{"compound": "Ni growth on Ni(111) by thermal ALD, half-cycle A: NiCl₂, half-cycle B: B₂H₆", "system": "doses: 10 Pa for 2 s then 100 Pa for 10 s, with 5 s purges", "method": "a mean-field microkinetic model on r2SCAN+rVV10//rev-vdW-DF2 (worse than guessing on published processes)", "remark": "this model missed its lab check; growth may be false or begin too cold, as the functionals may put it too far downhill; saturation is unsure, as dense layers rebuild the surface; unlimited, CVD-like growth from an endless supply of gas; growth counts as unlimited only by its amount, and may be saturated", "net Ni growth per cycle (400 °C) [atoms/nm²]": 41}
{"compound": "thermal ALD of NiSi on Ni/Si-terminated NiSi(010) (axes b < a < c) from Ni(EtCp)2, then SiH4, then H2", "system": "doses: 10 Pa for 2 s then 100 Pa for 10 s then 100 Pa for 10 s, with 5 s purges", "method": "a mean-field microkinetic model on optB88-vdW//rev-vdW-DF2 (worse than guessing on published processes)", "remark": "this model missed its lab check; growth from the precursor alone may be false; the model has no sink for the precursor's carbon, so any that stays limits growth; self-limited growth, off the film's composition, with solid SiC favoured; the precursor alone deposits more if its residues can form a compound; growth that counts as self-limited may still rise with the dose", "net Ni growth per cycle (400 °C) [atoms/nm²]": 4.8, "net Si growth per cycle (400 °C) [atoms/nm²]": 9.7}